Computed values

CuBiS in #62 by r²SCAN -> enthalpy of formation -0.17 eV/atom
Al6Cu4La in #187 by r²SCAN -> n(La 5d) per atom summed over filled states 2.5, centre of gravity of the occupied La 5d states with respect to the Fermi energy -2.63 eV, n(La 4f) per atom summed over filled states 0.2, centre of gravity of the occupied La 4f states with respect to the Fermi energy -1.75 eV, n(Cu 3d) per atom summed over filled states 9.7, centre of gravity of the occupied Cu 3d states with respect to the Fermi energy -4.12 eV
PdSn2 in Fm-3m by r²SCAN -> computed bandgap 0.00 eV [experimental value: PdSn2 (phase not stated): band gap = 0 eV (a metal, no gap)]
NH4InBr4 in #88 by HSE -> computed bandgap 4.01 eV
Pa2OBr8 in #71 by r2SCAN + SOC -> VB spin splitting 0.00 meV, linear-in-k valence-band spin-splitting parameter 0.00 eV Å, conduction-band spin splitting Δc 0.00 meV, coefficient α of the linear-in-k spin splitting in the conduction band 0.00 eV Å
Ru2ZrGa in Fm-3m by r²SCAN -> λ at the reflectance dip 460 nm, reflectance R(λ_dip) 38 %
Sm2(C4O4)3·4H2O in #14 by r2SCAN+rVV10 -> electron effective mass at 6° from the c axis 1.1 m₀, electron effective mass at 6° from the normal to the bc plane 4.4 m₀, electron effective mass me* along the b direction 22 m₀
Zn8Rh4Mg in #139 by r²SCAN -> worst-axis ρ0λ 18.1 ×10⁻¹⁶ Ω m²
PtRuNiV in #47 by r²SCAN -> logarithmic derivative of the magnetic moment with respect to volume 5.84, incompressibility K 226 GPa
ZnRu2Nb in #123 by r²SCAN -> reflectance at a wavelength of 450 nm 61 %, reflectance at a wavelength of 550 nm 61 %, reflectance at a wavelength of 633 nm 55 %, reflectance at a wavelength of 650 nm 55 %
CuAu14Zn in Amm2 by r²SCAN -> average volume per atom 17.0 Å³ per atom
NaSCN·2H2O in #2 by r2SCAN + SOC -> VB spin splitting 0.00 meV, linear-in-k valence-band spin-splitting parameter 0.00 eV Å, conduction-band spin splitting Δc 0.00 meV, coefficient α of the linear-in-k spin splitting in the conduction band 0.00 eV Å
Al2CaSiO6 in #5 by r²SCAN -> elastic stiffness C46 17.2 GPa
CdBa2Li2 in #71 by r²SCAN -> width of the hyperbolic region 0.00 eV, average interband ε₂ between 800 and 2500 nm 28
SrIn4Ga3 in P4/mmm by r²SCAN -> real permittivity ε′ at 633 nm -2.6, imaginary part of the dielectric constant at a wavelength of 633 nm 28
FeCuSb2 in P-3m1 by r²SCAN -> first-neighbor distance r(Fe–Cu) 2.59 angstrom, first-neighbor distance r(Fe–Sb) 2.69 angstrom
VO2 in #14 by r2SCAN+U shifted to the HSE06 gap -> computed onset energy in excess of the band gap Eg 0.22 eV, direct optical absorption onset E_onset at 10 μm⁻¹ 2.31 eV, α_direct at λ = 589 nm 0.94 per μm, ideal PCE at 0.5 μm absorber thickness (direct transitions only) 19.4 %
C12H12CoN4O4 in #15 by r2SCAN+rVV10 -> n(Co 3d) per atom summed over filled states 7.2, occupied Co 3d band center relative to the valence band maximum -1.83 eV, n(C 2p) per atom summed over filled states 2.5, occupied C 2p band center relative to the valence band maximum -5.90 eV, n(O 2p) per atom summed over filled states 4.6, occupied O 2p band center relative to the valence band maximum -5.01 eV
C10H6Br2 in #62 by HSE -> computed direct band gap 2.05 eV, computed band gap with SOC 2.05 eV
SrScGa4 in P6/mmm by r²SCAN -> Sr-4d N(EF) per eV per Sr atom 0.31, Sc-3d N(EF) per eV per Sc atom 0.58, Ga-4s N(EF) per eV per Ga atom 0.010, Ga-4p N(EF) per eV per Ga atom 0.18
quadruple perovskite Co4Cu3YO12 by r2SCAN+U -> average Bader charge of Y 2.26 e, average Bader charge of Cu 1.31 e, average Bader charge of Co 1.56 e, average Bader charge of O -1.04 e
InMg2Sc3 in #123 by r²SCAN -> magnetic moment per atom 0.00 μB per atom
maricite-type VMgAgO4 by r²SCAN -> Vzz(Ag) 8.39 ×10²¹ V/m², EFG asymmetry (Ag) 0.25, Vzz(Mg) 2.09 ×10²¹ V/m², EFG asymmetry (Mg) 0.68, magnitude of CQ(Mg) 10.1 MHz, max. NQR freq. (Mg) 2.81 MHz
TaRh2Ge in #139 by r²SCAN -> computed band gap with SOC 0.00 eV